Computed values

HSE run on (110) Rb₂TeSe₂ surface (space group Cmc2₁), 6.3 Å thick finished: conduction band minimum below the vacuum level = 1.8 eV
SCAN run on (100) BaCaCdPAs surface (space group Cmc2₁), 8.7 Å thick finished: conduction band minimum below the vacuum level = 2.8 eV
HSE run on (010) BeGeN₂ surface (space group Pna2₁), 8.9 Å thick finished: conduction band minimum below the vacuum level = 2.9 eV
vdW-DF2 run on AcFBrI, 2D sheet (remark: doubtful) finished: conduction band minimum below the vacuum level = 3.3 eV